First-principles data

formula  system  method  remark  overall barrier (largest rise from any state to a later one, desorption included) [eV]
Cl-terminated m-HfO2(-111) (9.2 Cl nm⁻²)  ligand transfer Cl* + SiI(CH3)3 → I* + SiCl(CH3)3, which hands I to a top Hf atom (originally bonded to 4 O and 3 Cl), 1.31 nm² surface cell  rev-vdW-DF2//r²SCAN+rVV10  r2SCAN+rVV10 missed its lab check on barriers; a lower path may exist; includes a rearrangement after desorption; includes the strain of a crowded layer  2.00
OH-terminated anatase TiO2(001) with 4.7 terminal OH groups per nm²  reaction O-H* + Ta(NMe2)5 → O-Ta(NMe2)4* + HNMe2 (first ligand exchange), 1.28 nm² surface cell  HSE06-D3(BJ)//r²SCAN+rVV10  r2SCAN+rVV10 missed its lab check on barriers; no saddle was found; the barrier from the intact adsorbed state is unknown  0.72
InN(000-1) with co-adsorbed H on surrounding sites  reaction C2H5* + H* → C2H6(g) (recombinative desorption) at two neighbouring top atoms (N-C2H5 and N-H), H adatoms at 0.75 per surface atom, 1.30 nm² cell  r²SCAN+rVV10  this method missed its lab check on barriers; a spin crossing wasn't calculated  3.78
bixbyite Y2O3(111) with a fluorinated surface holding 9.3 F per nm²  etch step *YF2 + *O + HF(g) + HF(g) → *YF2-F + *O-H + HF(g) (HF splitting its H-F bond over YF2 and O, with a second HF as the proton's relay), r(Y–O) 2.20, 2.22, 2.28 and 2.33 Å, r(Y–F) 2.29 and 2.38 Å in the initial state, 1.94 nm² cell  RPBE//r²SCAN+rVV10  not checked against measurements; no saddle was found; the barrier from the intact adsorbed state is unknown; the surface has many forms, and lower ones may exist  0.55